First-principles data

compound & system & functional & remark & ω_harm [cm⁻¹] \\
\hline
α-cristobalite SiO2(101) with 4.9 single silanols per nm² & band of the Si-O stretch of OH bonded to Si (the lower in wavenumber of 2 such; one mode per cell) at the reacting site after the step Zn-O-H* + HfCl4 → Zn-O-HfCl3* + HCl (earlier: ZnMe2 binds at O-H and loses Me as CH4, then H2O replaces the grafted group's Me with OH, releasing CH4), 1.6 nm² cell & rev-vdW-DF2 & such values missed their lab check in r2SCAN+rVV10; the product may have lower forms & 848 \\